| Formula | Method | Remark | log10 k_b (s⁻¹ per site, unit coverages) at 300 °C |
|---|---|---|---|
| step in which adsorbed AlH(CH3)2Cl and adsorbed CoCl react to give adsorbed AlH(CH3)Cl and adsorbed Co(CH3)Cl on Al/Co-terminated CoAl(110) | harmonic transition-state theory on RPBE//rev-vdW-DF2 | only an estimate, as no saddle converged; further bonds break past the saddle | 5.3 |